{"formula": "amorphous SiO2 with 4.1 OH/nm²", "case": "reaction O-[C2H6ClSi]* + Hf(NMe2)4 → O-Hf(NMe2)3* + [C2H6ClSi]NMe2 (Hf(NMe2)4 = tetrakis(dimethylamido)hafnium) at a full inhibitor layer of dichlorodimethylsilane (bound by SiMe2Cl2 + H* → SiC2H6Cl* + HCl; 2.8 per nm²), 1.45 nm² cell, gas at 10 Pa", "xc": "transition-state theory on rev-vdW-DF2//r²SCAN+rVV10", "remark": "not checked against measurements; an unconfirmed saddle; one patch of a glass that a learned potential made; the slab has a lower form; with estimated vibrations", "lg(k/s⁻¹) for the reaction starting from the adsorbed state, 250 °C": -17.0}
{"formula": "bare Ru(0001)", "case": "reaction Ru(EtCp)2 → Ru(EtCp)* + EtCp* (Ru(EtCp)2 = bis(ethylcyclopentadienyl)ruthenium), 1.01 nm² cell, gas at 10 Pa", "xc": "transition-state theory on rev-vdW-DF2//r²SCAN+rVV10", "remark": "this method missed its lab check on sticking probabilities; a higher saddle may lie on the way; a structure isn't fully relaxed; crowded by its periodic images; the adsorbed molecule has a nearly broken bond; with estimated vibrations", "lg(k/s⁻¹) for the reaction starting from the adsorbed state, 250 °C": -1.1}